DFT results

With PBE0+D4, we obtain for beta-gallium(III) oxide a computed maximum gap around the Fermi energy of 4.521 eV and a computed electronic gap between occupied and empty levels of 4.521 eV. In experiments on it, the band gap is 4.9 eV (monoclinic). Calculations on V<sub>O</sub><sup>×</sup> (4-fold site) in InAlO<sub>3</sub> (R32, #155) (40-atom cell) with PBEsol+D3 yield a computed maximum gap around the Fermi energy of 1.984 eV and a computed electronic gap between occupied and empty levels of 1.984 eV. With PBEsol+D3(BJ), we obtain for MgZn<sub>4</sub>O<sub>5</sub> (R-3m, #166) a computed maximum gap around the Fermi energy of 1.318 eV and a computed electronic gap between occupied and empty levels of 1.318 eV. In experiments on Zn0.8Mg0.2O (alloy, wurtzite, P63mc), the optical gap is 3.75 eV (film, 300 K, nominal composition, Mg fraction 0.1725 by EDX, Tauc plot of absorption). Calculations on As<sub>Se</sub> in antifluorite lithium selenide (1 in 16) with HSE yield a computed maximum gap around the Fermi energy of 2.983 eV, a computed electronic gap between occupied and empty levels of 0.000 eV, a total magnetic moment per cell of 1 μB and a maximum spin magnetic moment on a single atom of 0.327 μB.